Calculated properties

The (11-20) surface of ZrWC2 (P-6m2) (6.1 Å film) was studied in DFT-r2SCAN (remark: doubtful), where its DOS within ~0.2 eV of E<sub>F</sub> equals 0.325 states/eV per atom.
When SrZrO3 (Pnma) is measured, the formation enthalpy is -1767.3 kJ/mol, or -3.6634 eV/atom (298 K). SrZrO3 (Pnma) was studied in RPBE (remark: doubtful: it includes the strain energy of another functional's geometry), where its E<sub>form</sub> equals -3.23 eV per atom.
Within SCAN, a (11-20)-oriented BeSnAs<sub>2</sub> surface (R3m) (8.0 Å film) (remark: doubtful: it includes the strain energy of another functional's geometry) is found to have a surface formation energy of 0.70 J/m2.
Within DFT-r2SCAN, Sb on the Sn site in SnSi<sub>5</sub> (I-4m2) (1 in 5) (remark: doubtful: it includes the strain energy of another functional's geometry) is found to have a substitutional energy of 0.53 eV.
Within DFT-PBEsol, Eu<sub>4</sub>Cl<sub>5</sub>F<sub>3</sub> (P-43m) is found to have an E<sub>form</sub> of -2.79 eV per atom.
Within DFT (LDA), a (110)-oriented rock salt TiN surface (Fm-3m) (10.4 Å film) is found to have a surface formation energy of 3.41 J/m2.
The (010) surface of Zr2NbMoC4 (C2/m) (8.0 Å film) was studied in DFT-PBE, where its WF equals 3.45 eV.
The neutral H interstitial in layered perovskite K<sub>2</sub>MnF<sub>4</sub> (28-atom cell) was studied in DFT-PBEsol, where its largest displacement of a host atom equals 1.992 Å.
Within DFT-PBE, Sc<sub>2</sub>InN<sub>3</sub> (P-3m1) is found to have an atomic volume of 12.0 Å³/atom.
Within DFT-PBEsol, a neutral Nb vacancy in BNbO4 (I41/amd) (36-atom cell, from the pure elements) (remark: doubtful: it includes the strain energy of another functional's geometry) is found to have a formation energy of 17.28 eV.
a (001)-oriented clinopyroxene MgGeO<sub>3</sub> surface (5.1 Å film) was studied in DFT-PBE, where its ionization energy equals 6.36 eV.
a (001)-oriented rock salt ScC surface (Fm-3m) (9.3 Å film) was studied in BLYP, where its DOS within ~0.2 eV of E<sub>F</sub> equals 0.816 states/eV per atom.